Computed values

We ran SCAN on tetragonal BaSnF₄ (barium tetrafluorostannate) [#129] and found that its calculated smallest direct gap is 3.894 eV.
We ran r²SCAN+rVV10 on Hf substituting for Nb in NbW2Mo [P2/m] (under +1% of biaxial strain in the (001) plane (on the ordered crystal's own axes), 25% Hf) and found that its electronic density of states near the Fermi level (within about 0.4 eV) is 0.460 states/eV per atom.
We ran PBE on a (010) slab of froodite (Bi₂Pd) (8.5 Å thin film) and found that its work function is 4.29 eV.
When orthorhombic AlInGa₄As₆ [#21] is calculated with PBE+D3(BJ), the InGa₂As₃–AlGa₂As₃ mixing energy (I-4m2 endmembers as reference) is -0.266 meV atom⁻¹.